Ba2SrBi6Ta6O27 [Immm] by DFT-HSE06 => computed band gap with spin-orbit coupling 3.12 eV
ZnBeO2 [P4_12_12] by DFT-r2SCAN => net magnetic moment 0.00 μB per atom